First-principles data

| crystal | case | theory | remark | vertical EA [eV] | negative-ion vertical detachment energy [eV] |
|---|---|---|---|---|---|
| gaseous CaI | name: calcium monoiodide | PBE0-D3(BJ)//ωB97X-D3(BJ) | not checked against measurements; probably a little low, as the bonds to iodine come out too short | 1.16 | 1.25 |